Formula; Symmetry; Case; Method; Remark; Result
corundum (aluminum(III) oxide); -; N_O-N_O associate, charge-state-specific ground-state geometry; DD-r2SCAN; not checked against measurements; "Ω_rel at q = 0 3.8 Å³; biaxial strain coefficient of the formation energy, (001) plane, tensile strain positive, charge state q = 0 -183 meV/%; strain derivative of the defect formation energy for uniaxial stress along [100] (tensile strain positive), charge state 0, minimum over defect orientations -94 meV/%; strain derivative of the defect formation energy for uniaxial stress along [100] (tensile strain positive), charge state 0, maximum over defect orientations -25 meV/%"
c-elemental silicon; -; Al_i center, in the lowest-lying minimum on its diffusion path; PBEsol; "a rival form or path lies close; the same calculation in r2SCAN missed its lab check"; "relaxation volume in charge state +1 with the Fermi level at the valence band maximum 11.6 Å³; relaxation volume for q = +1, EF at the CBM 8.6 Å³"
beta-gallium sesquioxide; C2/m; Se_O center, charge-state-specific ground-state geometry; HSE06; not checked against measurements; "relaxation volume in charge state +2 with the Fermi level at the valence band maximum 13.7 Å³; relaxation volume for q = +2, EF at the CBM 28.5 Å³; dE_f/dε_∥ ((001) biaxial strain, tension positive, charge state +2, EF = E_VBM) -137 meV/%; strain derivative of the defect formation energy under uniaxial tension along [100], charge state +2, Fermi level at the VBM 20 meV/%"
BN; F-43m; interstitial Zn, in the lowest form on its migration path; HSE06; "a rival form or path lies close; not checked against measurements"; "relaxation volume in charge state +2 with the Fermi level at the valence band maximum 15.6 Å³; relaxation volume for q = +2, EF at the CBM 16.7 Å³"